Calculated properties

transition-state theory on r²SCAN+rVV10 run on clean tungsten (110) surface, reaction HfCp(NMe2)3 → Hf(C5H5)(NMe2)2* + NMe2* (HfCp(NMe2)3 = (cyclopentadienyl)tris(dimethylamido)hafnium) at a full inhibitor layer of hexanethiol (bound by HexSH → C6H13S* + ½ H2; 6.1 per nm²), A = 1.48 nm², P = 10 Pa (remark: not checked against measurements; a structure isn't fully relaxed; a surface atom is drawn up, over an unknown barrier; from a constrained structure, not a true saddle; with estimated vibrations) finished: log10 of the first-order rate constant for reaction of the adsorbed species, in s⁻¹, at 250 °C = -97.7
rev-vdW-DF2//r²SCAN+rVV10 run on bare TiN(100), reaction Mo(CO)6 → Mo(CO)5* + CO* at a full inhibitor layer of methanesulfonic acid (bound by MeSO3H → CH3SO3* + ½ H2; 5.6 per nm²), less one molecule per cell,, 1.78 nm² cell (remark: not checked against measurements; a surface atom is drawn up, over an unknown barrier; from a constrained structure, not a true saddle; its electronic state is in doubt) finished: transition-state energy relative to the separated reactants = 3.90 eV, activation energy from the adsorbed state = 4.57 eV, transition-state energy difference between the inhibited and uninhibited surfaces (inhibited − uninhibited, each at its best site) = 4.47 eV
r²SCAN+rVV10 run on clean ruthenium (10-10) surface, reaction Hf(NMe2)4 → Hf(NMe2)3* + NMe2* (Hf(NMe2)4 = tetrakis(dimethylamido)hafnium) at a full inhibitor layer of aniline (bound by aniline → C6H6N* + ½ H2; 3.3 per nm²), supercell area of 0.92 nm² (remark: not checked against measurements; r2SCAN+rVV10's magnetism here may be an artefact; the inhibitors move aside, over an unknown barrier) finished: transition-state energy relative to the separated reactants = 1.79 eV, transition-state energy difference between the inhibited and uninhibited surfaces (inhibited − uninhibited, each at its best site) = 5.80 eV, reaction energy before product desorption, relative to the separated reactants = 1.32 eV
r²SCAN+rVV10 run on hydroxylated SiO2(101) in the α-cristobalite phase with 4.9 single (Q³) silanol sites per nm², methoxo(methyl)bis(methylcyclopentadienyl)hafnium adsorbed, supercell area of 1.63 nm² (remark: not checked against measurements) finished: molecular ΔE_ads (negative for binding) = -1.13 eV
transition-state theory on rev-vdW-DF2//r²SCAN+rVV10 run on clean copper (111) surface, reaction Ru(tmm)(CO)3 → Ru(tmm)(CO)2* + CO* (Ru(tmm)(CO)3 = tricarbonyl(trimethylenemethane)ruthenium), A = 0.88 nm², P = 10 Pa (remark: this method missed its lab check on sticking probabilities; a lower, reacted state exists; an approximate top, which may be no true saddle; the product can fall back, so it assumes a further step that takes 1 s) finished: log10 of the net turnover frequency in s⁻¹ at 150 °C, neglecting competing reactions = -0.9, log10 of the net turnover frequency in s⁻¹ at 250 °C, neglecting competing reactions = -3.0, log10 of the net turnover frequency in s⁻¹ at 350 °C, neglecting competing reactions = -4.6, log10 of the net turnover frequency in s⁻¹ at 450 °C, neglecting competing reactions = -5.7
r²SCAN+rVV10 run on amorphous HfO2 with 6.7 OH per nm², reaction O-H* + CoCp(CO)2 → O-Co(CO)2* + CpH (CoCp(CO)2 = dicarbonyl(cyclopentadienyl)cobalt), 1.19 nm² cell (remark: this method missed its lab check on barriers; one patch of a glass that a learned potential made; other bonds change too; the saddle may be that of another motion) finished: activation energy from the adsorbed state = 2.00 eV, transition-state energy relative to the separated reactants = 0.99 eV
r²SCAN+rVV10 run on bare TaN(100) (cubic, distorted), reaction Hf(NMe2)4 → C8H23HfN4* + H* (by C-H scission, on the surface's metal atoms; Hf(NMe2)4 = tetrakis(dimethylamido)hafnium) at a full inhibitor layer of 3-hexyne (bound by hexyne → C6H9* + ½ H2; 3.2 per nm²), supercell area of 1.54 nm² (remark: the ideal slab's distortion is peculiar to this cell) finished: interatomic distance between the reacting carbon and hydrogen atoms at the transition state = 1.76 Å, interatomic distance between the reacting hydrogen and tantalum atoms at the transition state = 2.01 Å, interatomic distance between the reacting carbon and tantalum atoms at the transition state = 4.58 Å